crystal & space group & system & method & remark & result \\
\hline
CH₂C/RuSi(110) (CsCl-type, Ru/Si-terminated) & - & - & optB88-vdW//rev-vdW-DF2 & the same calculation in rev-vdW-DF2 missed its lab check & energy of formation from CH₄(g) and H₂(g) 2.19 eV \\
gas-phase ion-pair production with cation rearrangement (e⁻ + SbOCl₃ → SbOCl₂⁺ + Cl⁻ + e⁻) & - & - & B2GP-PLYP-D3(BJ)//ωB97X-D3(BJ) & not checked against measurements & 0 K thermochemical limit for the reaction 8.51 eV \\
bare Ru(0001) & - & reaction [C6H6N]* + Ru(PhEt)(Et-chd) → [C6H6N]Ru(PhEt)* + Et-chd (Ru(PhEt)(Et-chd) = (1-ethyl-1,4-cyclohexadiene)(ethylbenzene)ruthenium) at a full inhibitor layer of aniline (bound by aniline → C6H6N* + ½ H2; 1.9 per nm²), 1.57 nm² cell & optB88-vdW//r2SCAN+rVV10 & not checked against measurements; a spectator ligand has slipped on or left its metal & energy of the separated products relative to the separated reactants -0.67 eV \\
ionizing collision of an electron with a free MoOBr₄ molecule producing MoBr₄ + O⁺ + 2e & - & - & CCSD(T)//ωB97X-D3(BJ) & not checked against measurements; some of this molecule's thresholds have a large triples correction & 0 K thermochemical limit for the reaction 18.23 eV \\
intermetallic Al$_3$Hf & No. 139 & Cl at the Al position, the 4d Al site, D022 structure & RPBE & not checked against measurements & E_f − E_f,min for Cl sites, Al-rich limit bounded by zero native defect formation energy 1.14 eV; E_f − E_f,min for Cl sites, Hf-rich limit bounded by zero native defect formation energy 0.49 eV; defect formation energy relative to the lowest-energy Cl site, with chemical potentials halfway between their extremes 0.49 eV \\
the aqueous cleavage of the Si-H bond of Si(OSiH3)3-H (a cluster model of silicon's native oxide) by H3PO4 & - & 3 further explicit waters, etchant at 1 mol/L, associative path & ωB97M-V/C-PCM//B3LYP-D4 & this method missed its lab check & activation free energy at 25 °C (largest rise from the reactants or any earlier minimum) 115.7 kJ mol⁻¹; log10 of the pseudo-first-order Eyring rate constant per bond in s⁻¹ at 25 °C and 1 mol/L etchant -7.5 \\
F atom elimination from TaHF₂ upon gas-phase electron capture to leave the TaHF⁻ anion & - & - & PBE0-D3(BJ)//ωB97X-D3(BJ) & not checked against measurements; a ground state's spin is unsure & 0 K thermochemical limit for the reaction 5.85 eV \\
Ni₂Si & Pnma, #62 & V_Ni center, Ni site, Wyckoff 4c, nearest neighbor Si, d_NN = 2.32 Å & RPBE + dilute-defect thermodynamics & not checked against measurements & E_f,eff (low T, stoichiometric composition) 0.84 eV \\
transition state of the gas-phase reaction Ru(C2H5)Cp(CO) + Si(OH)3(Si(OH)3) → Ru(Si(OH)3)2(C2H5)Cp(CO) & - & singlet path; second reactant: a molecular model of an oxygen vacancy, which is an Si-Si bond; surface modeled: silica & ωB97X-D3(BJ) & - & unsigned imaginary frequency ν_i 218 1/cm; net Hirshfeld charge on the first reactant moiety 0.12 e \\
reaction [Zn(H₂O)₆]²⁺ + NCS⁻ ⇌ [Zn(NCS)(H₂O)₅]⁺ + H₂O in aqueous solution & - & ligand, in any protonation state: thiocyanate & r2SCAN-D4/SMD//B3LYP-D4 with 12 explicit outer waters & the same calculation in ωB97M-V/SMD missed its lab check; the method's mean absolute error on like measurements is 1.9 log units & log K for binding at 25 °C 3.1 \\
a-HfO₂ (6.7 OH/nm²) & - & HfCl4 adsorbed on a full inhibitor layer of ethanol (bound by EtOH + OH* → C2H5O* + H2O; 5.9 per nm²), less one molecule per cell,, in-plane cell area 1.19 nm², pressure of the gas 10 Pa & transition-state theory on rev-vdW-DF2//r2SCAN+rVV10 & not checked against measurements; it binds more strongly between the inhibitors; one patch of a glass that a learned potential made; rates may be too high at low temperature; with estimated vibrations & base-10 logarithm of the equilibrium fractional coverage of the intact adsorbate at 250 °C, without reactions -8.5 \\
direct dissociation of CO* to adsorbed C and adsorbed O over Ni(111) & - & - & optB88-vdW//rev-vdW-DF2 & the same calculation in rev-vdW-DF2 missed its lab check & E_a from the adsorbed reactant 2.84 eV; apparent activation energy relative to the gas-phase reactant 0.91 eV \\
low-cristobalite SiO₂ (101) facet terminated by single silanols at 4.9/nm² & - & N atom (in C8H23HfN4; bonded to H, N and Hf; accepting an H bond from O) of the adsorbed product of the step O-Hf(NEtMe)3* + Me2NNH2 → O-Hf(NEtMe)2(NHNMe2)* + HNEtMe (earlier: Hf(NEtMe)4 binds at O-H and loses NEtMe as HNEtMe), areal coverage of 0.61 per square nanometer & r2SCAN+rVV10 & the product may have lower forms & N-H bond distance 1.02 angstrom; N–N bond length 1.46 angstrom; N-Hf bond distance 2.14 angstrom; r(H···A) as hydrogen-bond acceptor from O–H 1.62 angstrom; vertical offset Δz from the highest non-H atom of the pre-adsorption surface 1.1 angstrom \\
Rh3Tl2S2 & R-3m & r2SCAN structure & r2SCAN with spin–orbit coupling + Boltzmann transport with a constant mean free path & the same calculation in r2SCAN missed its lab check & single-band carrier concentration at 295 K from the absolute value of the mean R_H 1.15 ×10²² cm⁻³; Hall-effect mobility at 295 K per nm of carrier mean free path 2.81 cm²/(V s) \\
aqueous-phase conversion of [CdCl(H₂O)₅]⁺ to [CdCl(OH)(H₂O)₄] with release of H⁺ & - & - & r2SCAN-D4/SMD//B3LYP-D4 with 12 explicit outer waters & the same calculation in ωB97M-V/SMD missed its lab check; the method's mean absolute error on like measurements is 2.6 log units & acid dissociation constant (pKa) at 25 °C 9.4 \\
adsorbed SiH₄ on bare Ir(111) & - & coverage 0.98 per nm², reacted: split into SiH (on Ir) and 3 × H (on Ir), 3 Si-H bonds opened & RPBE & - & shortest Si(adsorbate)-Ir(surface) bond length 2.31 angstrom \\
C & Fd-3m & S migration by the interstitial mechanism, path: the lowest for long-range travel, charge 0 & PBEsol & the same calculation in r2SCAN missed its lab check & lowest principal value of the migration dipole tensor, P_saddle − ⟨P_ground⟩ with the ground state averaged over its orientations (positive when it dilates the lattice) -21.6 eV; middle principal value of the elastic dipole difference between the transition state and the orientational average of the ground state, positive for expansion -10.4 eV; ΔP_max, largest principal elastic dipole of the transition state after subtracting the orientation-averaged ground-state dipole (positive for dilatation of the crystal) 41.8 eV \\
a-Al₂O₃ (7.2 OH/nm²) & - & reaction acetone → C3H5O* + H* (as an enolate), in-plane cell area 1.11 nm² & rev-vdW-DF2//r2SCAN+rVV10 & r2SCAN+rVV10 missed its lab check on barriers; a lower path may exist; includes a surface proton's move; one patch of a glass that a learned potential made; other bonds change too; the slab has a lower form & surface reaction barrier starting from the adsorbed state 1.09 eV \\
aqueous protolytic equilibrium [Ce(H₃SiO₄)(H₂O)₇]²⁺ ⇄ [Ce(H₃SiO₄)(OH)(H₂O)₆]⁺ + H⁺ & - & ligand, in any protonation state: silicate & ωB97M-V/SMD//B3LYP-D4 with no outer waters and a literature proton hydration energy & this method missed its lab check; the method's mean absolute error on like measurements is 4.1 log units & acid dissociation constant (pKa) at 25 °C 9.0; standard reaction Gibbs energy at 25 °C 51.6 kJ mol⁻¹ \\
P42/nmc-phase ZrO₂(100) slab between two Ti-terminated TiN(111) contacts held at the same potential & - & 8 cation planes thick, clamped to the polar phase's lattice, pseudocubic indices, fourfold axis in the plane along the polar phase's long axis, rock-salt TiN strained to fit the film, abrupt single-domain model, planes counted from an interface, mean of both sides & r2SCAN+rVV10 & not checked against measurements & PDOS of cation plane 1 at the Fermi level 0.33 per eV per cation; PDOS of cation plane 2 at the Fermi level 0.044 per eV per cation; PDOS of cation plane 3 at the Fermi level 0.0045 per eV per cation; PDOS of cation plane 4 at the Fermi level 0.00064 per eV per cation \\
a-Si₃N₄ with 4.3 NH₂/nm² and 4.3 NH/nm² & - & reaction N-H* + Mo(NMe2)4 → N-Mo(NMe2)3* + HNMe2 (Mo(NMe2)4 = tetrakis(dimethylamido)molybdenum) at a full inhibitor layer of acetylacetone (enol) (bound by Hacac + NH2* → C5H7O2* + NH3; 3.4 per nm²), in-plane cell area 1.16 nm² & r2SCAN+rVV10 & not checked against measurements; from a constrained structure, not a true saddle; its edge-sharing tetrahedra may be unusually reactive; its electronic state is in doubt; one patch of a glass that a learned potential made; the slab has a lower form & transition-state energy relative to the separated reactants 6.25 eV; surface reaction barrier starting from the adsorbed state 7.19 eV; inhibitor-induced shift in transition-state energy (inhibited minus uninhibited surface, each at its best site) 6.37 eV \\
cubic SiC (3C, F-43m) with 6.25% of the carbon atoms replaced by indium (3.0×10²¹ cm⁻³) & - & non-SOC calculation, ordered array of neutral impurities, host at its undoped r2SCAN lattice constants & r2SCAN & not checked against measurements & band velocity relative to the undoped band's (corrected for the array's band folding, valence band, at the level that one hole per dopant would reach) 0.99; unfolded VB spectral weight retention at the one-hole-per-dopant level 55 %; share of the band on In (valence band, at the level that one hole per dopant would reach) 0.7 %; share of the band on the replaced atom before doping (valence band, at the level that one hole per dopant would reach) 4.5 % \\
deprotonation of [Ru(C₂H₅O₇P₂)(H₂O)₄] to [Ru(C₂H₅O₇P₂)(OH)(H₂O)₃]⁻ and H⁺ in aqueous solution & - & ligand, in any protonation state: 1-hydroxyethane-1,1-diphosphonate & ωB97M-V/SMD//B3LYP-D4 with no outer waters and a literature proton hydration energy & this method missed its lab check; the method's mean absolute error on like measurements is 4.1 log units & acid dissociation constant (pKa) at 25 °C 1.4; standard reaction Gibbs energy at 25 °C 8.0 kJ mol⁻¹ \\
free-standing (001) slab of polar orthorhombic (Pca21) ZrO₂ with 6 cation layers & - & P ∥ c, 1×2 supercell of area 53 Å², 2 OH⁻/H⁺ adsorbate pairs on the +/− polar faces, 1 Sr on Zr sites plus 1 V_O, dopants in the first cation layer at the − face & one-shot HSE06 on r2SCAN+rVV10 orbitals and geometries & the same calculation in r2SCAN+rVV10 missed its lab check & segregation energy from the film's middle (negative if favorable) -1.444 eV per Sr \\